## orthorhombic CoVZr (Imma)
TPSS results
remark: doubtful: it includes the strain energy of another functional's geometry
energy of mixing from V2Co and Zr2Co in the I4/mcm structure: -75.61 meV/atom